* bare Cu(111) surface, surface Cu atom (bonded to 9 Cu, and to S of the adsorbate; 0.1 Å above the adsorbate-free surface's top heavy atom; one of 3 alike) beside reacted COS (split into CO (on Cu) and S (on Cu)), coverage 1.14 per nm²: r²SCAN ΔSCF on r²SCAN+rVV10 geometries (remark: its lab check passed, but had no case like this; other products may be lower) Cu 2p3/2 binding energy (referenced to the Fermi level, calibrated to one measured line) 932.72 eV, ΔE$_{B}$(Cu 2p3/2) relative to the substrate line -0.09 eV, Cu 2p3/2 CLS in the initial-state approximation, relative to the substrate peak 0.01 eV, screening component of the substrate-referenced copper 2p3/2 binding-energy shift -0.10 eV